Calculated properties

We ran hybrid DFT (HSE06) on an Al-vacancy defect near the interface of pseudomorphically strained Al0.5Ga0.5N on GaN(0001) (6.0 Å into Al0.5Ga0.5N from interface 2, N-face GaN (000-1) / Al0.5Ga0.5N, 4-fold N coordination) (remark: one site in one model; this method missed its lab check) and found that its isotropic N-14 hyperfine coupling of the atom with the most spin (charge state -2) is 34.9 MHz. We ran hybrid DFT (HSE06) on a Si dangling bond with three N back-bonds where Sb replaces the Si, near the Si3N4/Al0.25Ga0.75N interface on the polar faces (N-face (000-1) Al0.25Ga0.75N/a-Si3N4 interface 2, 5.1 Å into the Si3N4) (remark: one site in one model; this method missed its lab check) and found that its isotropic N-14 hyperfine coupling of the atom with the most spin (charge state +1) is 30.0 MHz. When V_Ga near the interface of Al2SiO5 with the (0001) face of GaN (GaN (0001) Ga-face against Al2SiO5, interface 1, 6.1 Å into GaN, site bonded to 4 N) is calculated with hybrid DFT (HSE06) (remark: one site in one model; the defect moves or rebonds away from this site; this method missed its lab check), the isotropic N-14 hyperfine coupling of the atom with the most spin (charge state +2) is 54.7 MHz. When a •N≡Ga3 dangling bond with an added F, near the interface of Si3N4 on polar-face GaN (N-face GaN(000-1)/Si3N4, interface no. 2, 1.0 Å on the GaN side) is calculated with hybrid DFT (HSE06) (remark: one site in one model; the passivant doesn't stay bonded at the defect; the defect moves or rebonds away from this site; its depth differs with its charge; this method missed its lab check), the isotropic N-14 hyperfine coupling of the atom with the most spin (charge state -1) is 41.1 MHz. We ran hybrid DFT (HSE06) on an O vacancy with 2 N in place of 2 O beside it near the interface of amorphous HfO2 on amorphous In2O3 (2.4 Å into the amorphous In2O3 from interface 1) (remark: one site in one model; the defect moves or rebonds away from this site; this method missed its lab check) and found that its isotropic N-14 hyperfine coupling of the atom with the most spin (charge state +5) is 44.3 MHz. When defect complex of N_O and H near the interface of amorphous SiO2 on amorphous InGaZnO4 (1.3 Å from interface 1 on the amorphous InGaZnO4 side) is calculated with hybrid DFT (HSE06) (remark: one site in one model; the passivant doesn't stay bonded at the defect; this method missed its lab check), the isotropic N-14 hyperfine coupling of the atom with the most spin (charge state +4) is 29.4 MHz. When an O vacancy with 2 N in place of 2 O beside it near the interface of monoclinic HfO2(001) on amorphous SiO2 (0.7 Å into the monoclinic HfO2 from interface 1) is calculated with hybrid DFT (HSE06) (remark: one site in one model; this method missed its lab check), the isotropic N-14 hyperfine coupling of the atom with the most spin (charge state +3) is 40.9 MHz. When an Al-vacancy defect near the interface of pseudomorphically strained Al0.25Ga0.75N on GaN(0001) (3.5 Å into Al0.25Ga0.75N from interface 2, N-face GaN (000-1) / Al0.25Ga0.75N, 4-fold N coordination) is calculated with hybrid DFT (HSE06) (remark: one site in one model; this method missed its lab check), the isotropic N-14 hyperfine coupling of the atom with the most spin (charge state -1) is 18.6 MHz. We ran hybrid DFT (HSE06) on V_Ga near the interface of HfO2 with the (0001) face of GaN (0.9 Å inside GaN from its Ga-polar (0001) interface with HfO2 (interface 1), bonded to 3 N and 1 O) (remark: one site in one model; this method missed its lab check) and found that its isotropic N-14 hyperfine coupling of the atom with the most spin (charge state -2) is 38.6 MHz. We ran hybrid DFT (HSE06) on V_Al near the interfaces of SiO2 on polar-terminated Al0.25Ga0.75N (depth 5.9 Å into Al0.25Ga0.75N from interface 1 (metal-face Al0.25Ga0.75N(0001)/SiO2 interface), bonded to 4 N) (remark: one site in one model; this method missed its lab check) and found that its isotropic N-14 hyperfine coupling of the atom with the most spin (charge state -1) is 16.2 MHz.